First-principles data

PBEsol ΔSCF on r2SCAN+rVV10 geometries gives a Cl atom (in Cl5W; bonded to W, and to Hf of the surface; one of 2 alike) of reacted WCl6 (split into Cl5W (on Hf and O) and Cl (on Hf)) on pristine (-111) facet of m-HfO2 (coverage 0.76 × 10¹⁴ cm⁻²) (remark: its lab check passed, but had no case like this; other products may be lower) a core-level Cl 2p3/2 binding energy (from the vacuum level of the adsorbate-free surface, calibrated to one measured line) of 204.10 eV.